DFT results

Within r²SCAN, ClF3 in P21/c is found to have a calculated energy band gap of 3.4 eV.
Cu<sub>2</sub>TiO<sub>3</sub>(SeO<sub>3</sub>) in P-1, #2 was studied in r²SCAN+rVV10, where its cell volume per atom equals 12 Å³ per atom.
The (211) surface of CaCl2 in Pbca was studied in r²SCAN, where its ionization potential equals 7.5 eV.
pentaniobium trisilicide in I4/mcm, #140 (reaction: uptake_H2) was studied in the RPA on a reaction (on r²SCAN's orbitals), where its RPA energy release (−ΔE) for the H<sub>2</sub> uptake reaction equals 0.03 eV per molecule.
Sr<sub>2</sub>GeO<sub>3</sub> in Pbca, #61 was studied in r²SCAN, where its calculated density equals 4.83 g/cc, its E<sub>compound</sub> − E<sub>competing</sub> phases equals 82 meV atom⁻¹ and its E<sub>coh</sub> equals 5.18 eV atom⁻¹.
Within r²SCAN, niobium monosulfide in P-6m2, #187 is found to have a calculated density of 6.64 g/cc, an E<sub>compound</sub> − E<sub>competing</sub> phases of 83 meV atom⁻¹, an E<sub>coh</sub> of 5.76 eV atom⁻¹ and a density of states at the Fermi level of 0.63 per eV per atom.
AgNi<sub>4</sub>O<sub>5</sub> in C2/m, #12 was studied in r²SCAN+U, where its total magnetic moment per atom equals 0.0 μ_B/atom.
Within r²SCAN, beryllium nitride in Pmma, #51 is found to have a heat of formation of -1.2 eV atom⁻¹. When Be3N2 (Ia-3) is measured, the formation enthalpy is -134.5 kcal/mol (298 K).
The (110) surface of Na2Zn2O3 in P41212 was studied in r²SCAN (remark: perhaps lowered by a distortion), where its surface energy γ equals 0.7 J m⁻².
strontium hafnium selenide in Cmcm, #63 was studied in DD-r²SCANH with spin-orbit coupling, where its E<sub>g</sub>^dir − E<sub>g</sub> (DD-r2SCANH) equals 0.41 eV.
Within SCAN, Li<sub>9</sub>Be<sub>2</sub>As<sub>2</sub>O<sub>2</sub>Cl<sub>3</sub> in I4/mmm, #139 is found to have a calculated density of 2.60 g/cc.
Th<sub>3</sub>SbAs<sub>3</sub> in R3c, #161 was studied in r²SCAN+rVV10, where its calculated energy band gap equals 0.3 eV.
Within r²SCAN, FeCo<sub>3</sub> in Immm, #71 is found to have a largest atom-resolved magnetic moment of 3.00 Bohr magnetons, a saturation magnetisation μ_0M_s of 2.24 T, an unsigned degree of spin polarisation at E<sub>F</sub> of 62 % and an E(lowest non-FM order) − E(FM) of 155 meV per magnetic atom.
Within r²SCAN+U, Fe<sub>2</sub>CrO<sub>6</sub> in R3m, #160 is found to have a spin-spiral energy gain over the lowest collinear state of 11.4 meV per magnetic atom, a spin-spiral twist rate q of 357 ° per nm, a modulation period of the spiral spin structure of 10 angstrom and an angular deviation δθ from collinearity for the nearest twisted spin pair in the magnetic spiral of 62 deg.
Within r²SCAN+rVV10, Pb<sub>2</sub>SnGeTe<sub>4</sub> in Imma, #74 is found to have a cell volume per atom of 32 Å³ per atom.
Within r²SCAN, Co<sub>4</sub>Ni<sub>7</sub>PtH in P4/mmm, #123 is found to have a calculated density of 10.39 g/cc, an E<sub>compound</sub> − E<sub>competing</sub> phases of 30 meV atom⁻¹, an E<sub>coh</sub> of 4.59 eV atom⁻¹ and a density of states at the Fermi level of 0.78 per eV per atom.
The (10-10) facet of Ta<sub>2</sub>NbMn<sub>3</sub> in P-3m1, #164 (spin-paired calculation) was studied in r²SCAN, where its surface energy γ equals 3.4 J m⁻².
CuCo<sub>3</sub>O<sub>5</sub> in P3m1, #156 was studied in r²SCAN+U, where its shear modulus G equals 42 GPa and its Young's modulus E equals 109 GPa.
Within r²SCAN+U+rVV10, LaFeSnO<sub>5</sub> in P2<sub>1</sub>, #4 is found to have a largest atom-resolved magnetic moment of 3.97 Bohr magnetons, a saturation magnetisation μ_0M_s of 0.00 T and an E(lowest non-FM order) − E(FM) of -86 meV per magnetic atom.
Within HSE06, Mn<sub>3</sub>C<sub>6</sub>N<sub>8</sub>S<sub>3</sub> in P-6, #174 is found to have a calculated energy band gap of 2.4 eV.
Within r²SCAN+rVV10, SmScS<sub>3</sub> in Cmcm, #63 is found to have a heat of formation of -2.4 eV atom⁻¹.
Y<sub>6</sub>TiF<sub>22</sub> in P-1, #2 was studied in r²SCAN+rVV10, where its total magnetic moment per atom equals 0.0 μ_B/atom.
Within PBEsol+DMFT at 600 K with a fixed double counting, paramagnetic, Fe<sub>2</sub>TiSb in Fm-3m, #225 (double counting: fixed, bands: pbesol, kelvin: 600) is found to have a charge gap of the paramagnetic DMFT solution of 0.0 eV, a DMFT mass enhancement of 2.62, a DMFT electronic specific heat coefficient per formula unit of 55.3 mJ/(mol K²), a largest long-lived local moment along one axis in paramagnetic DMFT of 0.80 Bohr magnetons and a largest instantaneous local magnetic moment along one axis from DMFT of 1.81 Bohr magnetons.
CoRuO<sub>3</sub> in C2/m, #12 was studied in r²SCAN+U, where its total magnetic moment per atom equals 0.0 μ_B/atom.